r2SCAN+U run on monoclinic KUCl4 [C2/c] finished: net magnetization = 0.50 μB per atom
r2SCAN+rVV10 run on triclinic Li2TlReCl8 [P-1] finished: net magnetization = 0.17 μB per atom